(010) HNiOCl surface [R3m], 6.5 Å thick layer | DFT (PBEsol) | surface energy 0.44 J/m²
Ga2Al3SbP4 [Cm] | DFT (r2SCAN) | harmonic average of the effective mass of holes over crystal directions 0.313 m_0 | ΔH_mix relative to Ga2Al3Sb5 (Cm) and Ga2Al3P5 (Cm) 22.95 meV/atom
La2Rh2Pd [Immm] | DFT (r2SCAN) | formation enthalpy -0.77 eV per atom
Ag3Br2Cl2 [P-1] | vdW-DF2 | atomic volume 27.4 Å3/atom
(001) NiSbS surface [P2_13], 5.9 Å thick layer | DFT (r2SCAN) | WF 4.68 eV
ScRhNi4 [F-43m] | DFT (r2SCAN) | density of states N(E) averaged over approximately EF ± 0.4 eV 1.166 states/eV per atom | electron spin polarization in an energy window around EF -58.48 % | largest atomic spin magnetic moment 0.618 μB
(100) CoNi4Cu5 surface [C2/m], 12.4 Å thick layer | hybrid DFT (HSE06) | calculated band-gap energy 0.00 eV
Ca2RhPdSn4 [Amm2], neutral Sn-on-Pd antisite, 32-atom cell, from the pure elements | hybrid DFT (HSE06) (remark: doubtful: it includes the strain energy of another functional's geometry) | defect formation energy 2.51 eV
WMoSe3Te [P-3m1] | r2SCAN+D3(BJ) | unit cell dimension a 3.358 angstrom | lattice parameter c 26.63 angstrom
RbTeF6, (11-20)-cut slab, ~8 Å thick, indexed on the ordered crystal's axes, outermost F replaced by Br | DFT (r2SCAN) | WF 7.04 eV
Zr3Ti5N8 [F222], B(N) (site 2 of 5), 1 out of 16 | TM (remark: doubtful: it includes the strain energy of another functional's geometry) | substitution energy E_sub 2.45 eV
PtN2 [Pa-3], Mn(Pt), 1 out of 16 | hybrid DFT (HSE06) (remark: doubtful: it includes the strain energy of another functional's geometry) | substitution energy E_sub -0.60 eV
Ti3NbS8 [P-3m1] | rev-vdW-DF2 | atomic volume 18.8 Å3/atom
(311) Cu3Ge surface [Pm-3m], 6.6 Å thick layer | DFT-LDA | calculated band-gap energy 0.00 eV
elpasolite-type K2LiFeF6, Br(F), 1 out of 24 | LDA+U | total spin moment ms of the cell 20 μB | largest atomic spin magnetic moment 4.285 μB
Zn4Se3Te [Pmm2], Sb substituting for Te, 1 in 4 | r2SCAN+D4 (remark: doubtful: the moment doesn't fit the electron count, so bands are partly filled on this k-mesh) | total spin moment ms of the cell 0.779 μB | largest atomic spin magnetic moment 0.175 μB